DFT (PBEsol) run on NaCl-type barium selenide(110) slab, film 9.3 angstroms in thickness finished: surface energy = 0.6 J/m²
r2SCAN meta-GGA run on V4GaS8 (F-43m), (001) surface, 9.6 Å film (remark: doubtful: it includes the strain energy of another functional's geometry) finished: surface energy = 0.4 J/m²